Crystal & Symmetry & Case & Method & Remark & Electron work function [eV] \\
\hline
BiIrP & No. 14 & (0 0 1) surface, 11.7 Å thick film & mBEEF & - & 4.8 \\
Al$_{2}$Au$_{8}$Mg & No. 12 & (1 1 0) surface, 7.7 Å thick film & HSE06 & - & 4.8 \\
PbPd$_{2}$Ce$_{2}$ & No. 127 & (1 0 0) surface, 3.9 Å thick film & HSEsol & - & 3.4 \\
SnWS$_{4}$ & No. 59 & 2D sheet, 1 layer thick & LDA & - & 6.0 \\
AlAg$_{2}$ & No. 129 & (1 0 0) surface, 10.0 Å thick film & AM05 & - & 3.9 \\
WTa$_{5}$ & No. 123 & (1 1 0) surface, 9.2 Å thick film & r2SCAN+SOC & - & 4.9 \\
OsSbTe & No. 14 & (0 1 0) surface, 9.8 Å thick film & PBEsol & - & 4.6 \\
Al$_{2}$Fe$_{8}$Si & No. 12 & (1 0 0) surface, 5.0 Å thick film & PBEsol & - & 4.1 \\
AgIr$_{2}$Mg$_{3}$ & - & slab cut parallel to the (110) plane, ~11 Å thick, indexed on the ordered crystal's axes, outermost Ag replaced by Cu & PBEsol & - & 4.4 \\
NiSn2 & Pnma & (010) surface, 4.0 Å film & HISS & - & 4.7 \\
Sn$_{2}$Ni$_{3}$Zr$_{2}$ & No. 160 & (11$\bar{2}$0) surface, 6.5 Å thick film & PBEsol & - & 4.2 \\
Ni$_{7}$Mo$_{6}$ & No. 166 & (10$\bar{1}$1) surface, 8.0 Å thick film & HSE06 & - & 4.4 \\
CuAl$_{2}$ & No. 11 & (0 1 0) surface, 9.7 Å thick film & BEEF-vdW & - & 4.5 \\
Au$_{3}$Y$_{2}$La$_{3}$ & - & slab cut parallel to the (001) plane, ~11 Å thick, indexed on the ordered crystal's axes, outermost Y replaced by Sc & WC & - & 2.1 \\
Fe$_{7}$Si & No. 139 & (1 0 0) surface, 9.8 Å thick film & PBEsol & - & 5.0 \\
PtNb2S6 & - & neutral S vacancy (site 1 of 3) in a sheet, 27-atom cell & HSE06 & doubtful & 5.5 \\
Cu$_{5}$Ni & No. 12 & (1 0 0) surface, 3.8 Å thick film & PBEsol & - & 4.6 \\
TaS2 & - & N substituting for S in a sheet, 12.5% N & HSE06 & doubtful & 5.1 \\
Ta2Nb & P-3m1 & (10-10) surface, 8.0 Å film & PBEsol & - & 4.0 \\
Ta6Mo6S11NSe12 & - & sheet & r2SCAN+SOC & doubtful & 5.9 \\
monoclinic Ca2RhGeSn(010) & C2/m & 8.8 Å film & r2SCAN+D3(BJ) & - & 3.4 \\
Zr4TiIn3 & I4/mmm & (100) surface, 6.5 Å film & HSE03 & - & 3.8 \\
Fe2Co & P-6m2 & (11-20) surface, 3.6 Å film & r2SCAN & - & 3.7 \\
Cs2Rh2NiS4 & - & (110) film, about 8 Å thick (on the ordered crystal's own axes), with Te for the outermost S & PBEsol & - & 3.7 \\
Zn$_{2}$AgPd$_{8}$ & No. 71 & (0 1 0) surface, 10.3 Å thick film & TASK & - & 4.3 \\
Al$_{2}$InNiIr$_{2}$Ti$_{3}$ & No. 38 & (0 1 0) surface, 12.5 Å thick film & HSE06 & - & 4.3 \\
Cu$_{7}$Ag$_{2}$ & No. 162 & (11$\bar{2}$0) surface, 4.6 Å thick film & r2SCAN & - & 4.5 \\
Pb$_{3}$Ba & No. 166 & (0001) surface, 22.9 Å thick film & optB88-vdW & - & 3.2 \\
Zn$_{2}$LaAs$_{2}$ & No. 164 & (11$\bar{2}$0) surface, 8.5 Å thick film & HSEsol & - & 3.4 \\
Zn$_{2}$PdTa & No. 123 & (1 1 0) surface, 4.1 Å thick film & HSE06 & doubtful: the k-mesh, or the interpolation on it, may be too coarse & 4.3 \\
Co$_{3}$Nb & No. 166 & (0001) surface, 20.5 Å thick film & PBEsol & - & 4.9 \\
MoTa$_{3}$ & No. 74 & (0 0 1) surface, 9.2 Å thick film & r2SCAN+SOC & - & 4.9 \\